Within r2SCAN+rVV10, antipolar orthorhombic Pbca ZrO2 with 1.56% uncompensated O vacancies on the O sites (constrained to polar-phase (111) (ε_biaxial = -2%), own most stable orientation, Zr32O63 per cell) is found to have an average effective coordination number of Zr of 6.7, a mean bond length around Zr of 2.134 Å, an average effective coordination number of O of 3.4 and a mean bond length around O of 2.132 Å.
ZrO2 in the monoclinic P21/c phase, anion-codoped with N (3.12% of anion sites) and Cl (3.12% of anion sites) (Zr32O60N2Cl2 supercell, cell shape and volume relaxed to zero stress) was studied in r2SCAN+rVV10, where its average effective coordination number of Zr equals 6.6, its mean bond length around Zr equals 2.148 Å, its average effective coordination number of O equals 3.4, its mean bond length around O equals 2.149 Å, its average effective coordination number of N equals 3.8 and its mean bond length around N equals 2.105 Å.